compound	space group	system	theory	remark	result
alpha-titanium	P63/mmc	P_Ti	PBEsol	this method missed its lab check	formation energy relative to the unstrained crystal at -1.5% hydrostatic volume strain -108 meV; formation energy relative to the unstrained crystal at +1.5% hydrostatic volume strain 105 meV; change in defect formation energy at -2% biaxial strain in the (001) plane -182 meV; change in defect formation energy at +2% biaxial strain in the (001) plane 117 meV; change in defect formation energy at -1% strain under uniaxial stress along [100] -27 meV; change in defect formation energy at +1% strain under uniaxial stress along [100] 18 meV
zinc-blende gallium(III) arsenide	F-43m	As_Ga, lowest-energy configuration for each charge state	HSE06	-	change in defect formation energy at -1.5% volumetric strain under hydrostatic deformation, charge state 0 74 meV; change in defect formation energy at +1.5% volumetric strain under hydrostatic deformation, charge state 0 -72 meV; formation enthalpy change of the defect in charge state 0 with -2% equibiaxial strain in the (001) plane 93 meV; formation enthalpy change of the defect in charge state 0 with +2% equibiaxial strain in the (001) plane -128 meV; change in defect formation energy at -1% strain under uniaxial stress along [110], charge state 0 19 meV; change in defect formation energy at +1% strain under uniaxial stress along [110], charge state 0 -38 meV
zinc-blende SiGe	F-43m	Hg on Si's site, an ordered alloy, in its lowest form at each charge	HSE06	not checked against measurements	hydrostatic strain-induced shift in formation energy for charge state q = -1 at ΔV/V = -1.5%, with EF at the valence band maximum 89 meV; hydrostatic strain-induced shift in formation energy for charge state q = -1 at ΔV/V = +1.5%, with EF at the valence band maximum -89 meV; ΔEf at -2% biaxial strain in the (001) plane, lowest-energy defect orientation, q = -1, EF = E_VBM -26 meV; ΔEf at +2% biaxial strain in the (001) plane, lowest-energy defect orientation, q = -1, EF = E_VBM -424 meV; strain-induced shift in formation energy for the lowest-energy defect orientation, uniaxial stress along [110], -1% strain, q = -1, EF = E_VBM -85 meV; strain-induced shift in formation energy for the lowest-energy defect orientation, uniaxial stress along [110], +1% strain, q = -1, EF = E_VBM -106 meV
zincite (zinc(II) oxide)	-	Zr_Zn, lowest-energy configuration for each charge state	HSE06	not checked against measurements	hydrostatic strain-induced shift in formation energy for charge state q = +2 at ΔV/V = -1.5%, with EF at the valence band maximum 168 meV; hydrostatic strain-induced shift in formation energy for charge state q = +2 at ΔV/V = +1.5%, with EF at the valence band maximum -166 meV; formation energy at -2% (001) biaxial strain relative to the unstrained crystal, charge state +2, Fermi level at the valence band maximum 359 meV; formation energy at +2% (001) biaxial strain relative to the unstrained crystal, charge state +2, Fermi level at the valence band maximum -426 meV; change in defect formation energy at -1% strain under uniaxial stress along [100], charge state +2, Fermi level at the VBM 87 meV; change in defect formation energy at +1% strain under uniaxial stress along [100], charge state +2, Fermi level at the VBM -24 meV
4H-silicon carbide	-	Cu_i, lowest-energy configuration for each charge state	HSE06	not checked against measurements	hydrostatic strain-induced shift in formation energy for charge state q = +1 at ΔV/V = -1.5%, with EF at the valence band maximum 226 meV; hydrostatic strain-induced shift in formation energy for charge state q = +1 at ΔV/V = +1.5%, with EF at the valence band maximum -216 meV; formation energy at -2% (001) biaxial strain relative to the unstrained crystal, charge state +1, Fermi level at the valence band maximum 634 meV; formation energy at +2% (001) biaxial strain relative to the unstrained crystal, charge state +1, Fermi level at the valence band maximum -426 meV; change in defect formation energy at -1% strain under uniaxial stress along [100], charge state +1, Fermi level at the VBM 174 meV; change in defect formation energy at +1% strain under uniaxial stress along [100], charge state +1, Fermi level at the VBM -69 meV
fcc elemental silver	-	Co_Ag	PBEsol	this method missed its lab check	formation energy relative to the unstrained crystal at -1.5% hydrostatic volume strain -63 meV; formation energy relative to the unstrained crystal at +1.5% hydrostatic volume strain 59 meV; change in defect formation energy at -2% biaxial strain in the (111) plane -90 meV; change in defect formation energy at +2% biaxial strain in the (111) plane 94 meV; change in defect formation energy at -1% strain under uniaxial stress along [100] -6 meV; change in defect formation energy at +1% strain under uniaxial stress along [100] 6 meV
HZO	Pc	Cr_Hf, chemically ordered alloy, most stable configuration at every charge state	HSE06	the supercell may bias an open shell's anisotropy; not checked against measurements	change in defect formation energy at -1.5% volumetric strain under hydrostatic deformation, charge state 0 -64 meV; change in defect formation energy at +1.5% volumetric strain under hydrostatic deformation, charge state 0 45 meV; formation enthalpy change of the defect in charge state 0 with -2% equibiaxial strain in the (001) plane -139 meV; formation enthalpy change of the defect in charge state 0 with +2% equibiaxial strain in the (001) plane -6 meV; change in defect formation energy at -1% strain under uniaxial stress along [100], charge state 0 22 meV; change in defect formation energy at +1% strain under uniaxial stress along [100], charge state 0 -38 meV
rutile germanium oxide	-	Hf_Ge, lowest-energy configuration for each charge state	HSE06	not checked against measurements	change in defect formation energy at -1.5% volumetric strain under hydrostatic deformation, charge state 0 241 meV; change in defect formation energy at +1.5% volumetric strain under hydrostatic deformation, charge state 0 -227 meV; formation enthalpy change of the defect in charge state 0 with -2% equibiaxial strain in the (001) plane 360 meV; formation enthalpy change of the defect in charge state 0 with +2% equibiaxial strain in the (001) plane -260 meV; change in defect formation energy at -1% strain under uniaxial stress along [100], charge state 0 42 meV; change in defect formation energy at +1% strain under uniaxial stress along [100], charge state 0 -43 meV
diamond cubic Si	Fd-3m	Ga on Si's site next to interstitial Cu, in its lowest form at each charge	HSE06	-	change in defect formation energy at -1.5% volumetric strain under hydrostatic deformation, charge state 0 82 meV; change in defect formation energy at +1.5% volumetric strain under hydrostatic deformation, charge state 0 -79 meV; change in defect formation energy at -2% biaxial strain in the (001) plane, most favorable orientation, charge state 0 132 meV; change in defect formation energy at +2% biaxial strain in the (001) plane, most favorable orientation, charge state 0 -139 meV; E_form(ε = -1%) − E_form(ε = 0), uniaxial σ ∥ [110], q = 0, lowest-energy orientation 27 meV; E_form(ε = +1%) − E_form(ε = 0), uniaxial σ ∥ [110], q = 0, lowest-energy orientation -36 meV
quartz (silicon dioxide)	P3221	N_O–F_i center, lowest-energy configuration for each charge state	HSE06	not checked against measurements	change in defect formation energy at -1.5% volumetric strain under hydrostatic deformation, charge state 0 38 meV; change in defect formation energy at +1.5% volumetric strain under hydrostatic deformation, charge state 0 -33 meV; formation enthalpy change of the defect in charge state 0 with -2% equibiaxial strain in the (001) plane 112 meV; formation enthalpy change of the defect in charge state 0 with +2% equibiaxial strain in the (001) plane -79 meV; E_form(ε = -1%) − E_form(ε = 0), uniaxial σ ∥ [100], q = 0, lowest-energy orientation 5 meV; E_form(ε = +1%) − E_form(ε = 0), uniaxial σ ∥ [100], q = 0, lowest-energy orientation -34 meV
cubic yttrium(III) oxide	Ia-3	F_O, lowest-energy configuration for each charge state	HSE06	not checked against measurements	hydrostatic strain-induced shift in formation energy for charge state q = +1 at ΔV/V = -1.5%, with EF at the valence band maximum 15 meV; hydrostatic strain-induced shift in formation energy for charge state q = +1 at ΔV/V = +1.5%, with EF at the valence band maximum -17 meV; ΔEf at -2% biaxial strain in the (001) plane, lowest-energy defect orientation, q = +1, EF = E_VBM 28 meV; ΔEf at +2% biaxial strain in the (001) plane, lowest-energy defect orientation, q = +1, EF = E_VBM 16 meV; strain-induced shift in formation energy for the lowest-energy defect orientation, uniaxial stress along [110], -1% strain, q = +1, EF = E_VBM -1 meV; strain-induced shift in formation energy for the lowest-energy defect orientation, uniaxial stress along [110], +1% strain, q = +1, EF = E_VBM -1 meV
W	Im-3m	Mn on W's site	PBEsol	a doubtful electronic state; this method missed its lab check	formation energy relative to the unstrained crystal at -1.5% hydrostatic volume strain -112 meV; formation energy relative to the unstrained crystal at +1.5% hydrostatic volume strain 100 meV; change in defect formation energy at -2% biaxial strain in the (110) plane -208 meV; change in defect formation energy at +2% biaxial strain in the (110) plane 125 meV; change in defect formation energy at -1% strain under uniaxial stress along [100] -38 meV; change in defect formation energy at +1% strain under uniaxial stress along [100] 26 meV
corundum (aluminium oxide)	-	Zr_Al, lowest-energy configuration for each charge state	HSE06	the supercell may bias an open shell's anisotropy; not checked against measurements	hydrostatic strain-induced shift in formation energy for charge state q = -1 at ΔV/V = -1.5%, with EF at the valence band maximum 354 meV; hydrostatic strain-induced shift in formation energy for charge state q = -1 at ΔV/V = +1.5%, with EF at the valence band maximum -346 meV; formation energy at -2% (001) biaxial strain relative to the unstrained crystal, charge state -1, Fermi level at the valence band maximum 775 meV; formation energy at +2% (001) biaxial strain relative to the unstrained crystal, charge state -1, Fermi level at the valence band maximum -968 meV; strain-induced shift in formation energy for the lowest-energy defect orientation, uniaxial stress along [100], -1% strain, q = -1, EF = E_VBM 130 meV; strain-induced shift in formation energy for the lowest-energy defect orientation, uniaxial stress along [100], +1% strain, q = -1, EF = E_VBM -177 meV
hafnium dioxide	Pca21	W_Hf, lowest-energy configuration for each charge state	HSE06	the supercell may bias an open shell's anisotropy; not checked against measurements	hydrostatic strain-induced shift in formation energy for charge state q = +1 at ΔV/V = -1.5%, with EF at the valence band maximum -98 meV; hydrostatic strain-induced shift in formation energy for charge state q = +1 at ΔV/V = +1.5%, with EF at the valence band maximum 84 meV; formation energy at -2% (001) biaxial strain relative to the unstrained crystal, charge state +1, Fermi level at the valence band maximum -170 meV; change in defect formation energy at -1% strain under uniaxial stress along [100], charge state +1, Fermi level at the VBM -6 meV; change in defect formation energy at +1% strain under uniaxial stress along [100], charge state +1, Fermi level at the VBM -1 meV
monoclinic gallia	-	C_O–Ti_Ga center, lowest-energy configuration for each charge state	HSE06	not checked against measurements	hydrostatic strain-induced shift in formation energy for charge state q = +1 at ΔV/V = -1.5%, with EF at the valence band maximum 96 meV; hydrostatic strain-induced shift in formation energy for charge state q = +1 at ΔV/V = +1.5%, with EF at the valence band maximum -94 meV; formation energy at -2% (001) biaxial strain relative to the unstrained crystal, charge state +1, Fermi level at the valence band maximum 478 meV; formation energy at +2% (001) biaxial strain relative to the unstrained crystal, charge state +1, Fermi level at the valence band maximum -347 meV; change in defect formation energy at -1% strain under uniaxial stress along [100], charge state +1, Fermi level at the VBM 105 meV; change in defect formation energy at +1% strain under uniaxial stress along [100], charge state +1, Fermi level at the VBM -98 meV
C	Fd-3m	N on C's site next to a vacancy of C, in its lowest form at each charge	HSE06	-	hydrostatic strain-induced shift in formation energy for charge state q = -1 at ΔV/V = -1.5%, with EF at the valence band maximum -9 meV; hydrostatic strain-induced shift in formation energy for charge state q = -1 at ΔV/V = +1.5%, with EF at the valence band maximum -2 meV; ΔEf at -2% biaxial strain in the (001) plane, lowest-energy defect orientation, q = -1, EF = E_VBM -226 meV; ΔEf at +2% biaxial strain in the (001) plane, lowest-energy defect orientation, q = -1, EF = E_VBM -314 meV; strain-induced shift in formation energy for the lowest-energy defect orientation, uniaxial stress along [110], -1% strain, q = -1, EF = E_VBM -106 meV; strain-induced shift in formation energy for the lowest-energy defect orientation, uniaxial stress along [110], +1% strain, q = -1, EF = E_VBM -111 meV
nickel disilicide	Fm-3m	Mo_Ni	PBEsol	not checked against measurements	formation energy relative to the unstrained crystal at -1.5% hydrostatic volume strain 105 meV; formation energy relative to the unstrained crystal at +1.5% hydrostatic volume strain -98 meV; change in defect formation energy at -2% biaxial strain in the (001) plane 161 meV; change in defect formation energy at +2% biaxial strain in the (001) plane -8 meV; change in defect formation energy at -1% strain under uniaxial stress along [100] 20 meV; change in defect formation energy at +1% strain under uniaxial stress along [100] -3 meV
monoclinic zirconium oxide	P21/c	C_O–N_O center, lowest-energy configuration for each charge state	HSE06	not checked against measurements	hydrostatic strain-induced shift in formation energy for charge state q = +3 at ΔV/V = -1.5%, with EF at the valence band maximum 74 meV; hydrostatic strain-induced shift in formation energy for charge state q = +3 at ΔV/V = +1.5%, with EF at the valence band maximum -136 meV; formation energy at -2% (001) biaxial strain relative to the unstrained crystal, charge state +3, Fermi level at the valence band maximum -7 meV; formation energy at +2% (001) biaxial strain relative to the unstrained crystal, charge state +3, Fermi level at the valence band maximum -198 meV; change in defect formation energy at -1% strain under uniaxial stress along [100], charge state +3, Fermi level at the VBM -41 meV; change in defect formation energy at +1% strain under uniaxial stress along [100], charge state +3, Fermi level at the VBM 23 meV
IGZO	P2/m	V_In–H_i center, cations ordered, energetically most favourable configuration at each charge	HSE06	not checked against measurements	hydrostatic strain-induced shift in formation energy for charge state q = -2 at ΔV/V = -1.5%, with EF at the valence band maximum 1 meV; hydrostatic strain-induced shift in formation energy for charge state q = -2 at ΔV/V = +1.5%, with EF at the valence band maximum -14 meV; formation energy at -2% (001) biaxial strain relative to the unstrained crystal, charge state -2, Fermi level at the valence band maximum -32 meV; formation energy at +2% (001) biaxial strain relative to the unstrained crystal, charge state -2, Fermi level at the valence band maximum -126 meV; change in defect formation energy at -1% strain under uniaxial stress along [100], charge state -2, Fermi level at the VBM -21 meV; change in defect formation energy at +1% strain under uniaxial stress along [100], charge state -2, Fermi level at the VBM 9 meV
zinc-blende gallium(III) phosphide	F-43m	Li_Ga, lowest-energy configuration for each charge state	HSE06	not checked against measurements	hydrostatic strain-induced shift in formation energy for charge state q = -1 at ΔV/V = -1.5%, with EF at the valence band maximum 8 meV; hydrostatic strain-induced shift in formation energy for charge state q = -1 at ΔV/V = +1.5%, with EF at the valence band maximum -16 meV; ΔEf at -2% biaxial strain in the (001) plane, lowest-energy defect orientation, q = -1, EF = E_VBM -131 meV; ΔEf at +2% biaxial strain in the (001) plane, lowest-energy defect orientation, q = -1, EF = E_VBM -197 meV; strain-induced shift in formation energy for the lowest-energy defect orientation, uniaxial stress along [110], -1% strain, q = -1, EF = E_VBM -86 meV; strain-induced shift in formation energy for the lowest-energy defect orientation, uniaxial stress along [110], +1% strain, q = -1, EF = E_VBM -60 meV
hexagonal lanthanum(III) oxide	-	Sb_La, lowest-energy configuration for each charge state	HSE06	not checked against measurements	change in defect formation energy at -1.5% volumetric strain under hydrostatic deformation, charge state 0 -12 meV; change in defect formation energy at +1.5% volumetric strain under hydrostatic deformation, charge state 0 -1 meV; formation enthalpy change of the defect in charge state 0 with -2% equibiaxial strain in the (001) plane -90 meV; formation enthalpy change of the defect in charge state 0 with +2% equibiaxial strain in the (001) plane 40 meV; E_form(ε = -1%) − E_form(ε = 0), uniaxial σ ∥ [100], q = 0, lowest-energy orientation -9 meV; E_form(ε = +1%) − E_form(ε = 0), uniaxial σ ∥ [100], q = 0, lowest-energy orientation 6 meV
B20 CoSi	P213	B on Si's site	PBEsol	not checked against measurements	formation energy relative to the unstrained crystal at -1.5% hydrostatic volume strain -113 meV; formation energy relative to the unstrained crystal at +1.5% hydrostatic volume strain 106 meV; change in defect formation energy at -2% biaxial strain in the (001) plane -215 meV; change in defect formation energy at +2% biaxial strain in the (001) plane 140 meV; change in defect formation energy at -1% strain under uniaxial stress along [100] -36 meV; change in defect formation energy at +1% strain under uniaxial stress along [100] 28 meV
C54 TiSi2	Fddd	Hf on Ti's site	PBEsol	not checked against measurements	formation energy relative to the unstrained crystal at -1.5% hydrostatic volume strain 90 meV; formation energy relative to the unstrained crystal at +1.5% hydrostatic volume strain -86 meV; change in defect formation energy at -2% biaxial strain in the (001) plane 206 meV; change in defect formation energy at +2% biaxial strain in the (001) plane -173 meV; change in defect formation energy at -1% strain under uniaxial stress along [100] 47 meV; change in defect formation energy at +1% strain under uniaxial stress along [100] -44 meV
periclase (magnesia)	-	O_i, lowest-energy configuration for each charge state	HSE06	not checked against measurements	change in defect formation energy at -1.5% volumetric strain under hydrostatic deformation, charge state 0 219 meV; change in defect formation energy at +1.5% volumetric strain under hydrostatic deformation, charge state 0 -211 meV; change in defect formation energy at -2% biaxial strain in the (001) plane, most favorable orientation, charge state 0 388 meV; change in defect formation energy at +2% biaxial strain in the (001) plane, most favorable orientation, charge state 0 -383 meV; E_form(ε = -1%) − E_form(ε = 0), uniaxial σ ∥ [110], q = 0, lowest-energy orientation 56 meV; E_form(ε = +1%) − E_form(ε = 0), uniaxial σ ∥ [110], q = 0, lowest-energy orientation -128 meV